Simulation summary

- bare α-Al2O3(1-102), ordered monolayer of the sulfonic acid C8H18O3S (R-SO3H → RSO3* + H*, R = octyl, H* on a surface anion), 4.11 molecules per nm², 1 per cell: rev-vdW-DF2 (remark: this kind of calculation missed its lab check; such changes were mostly too negative) vacuum level shift ΔE_vac on coating, excluding band bending -1.05 eV
- 4H-SiC(0001), with one OH on each top Si atom, ordered monolayer of the aminosilane C11H19NSi (O-H* + R-SiMe2(NMe2) → O-SiMe2R* + HNMe2, R = benzyl), 3.05 molecules per nm², 2 per cell: optB88-vdW on rev-vdW-DF2 geometries (remark: this kind of calculation missed its lab check; on the hexagonally stacked one of this polytype's two terraces; such changes were mostly too negative; the uncoated slab has two close forms, which differ in work function) vacuum level shift ΔE_vac on coating, excluding band bending -0.18 eV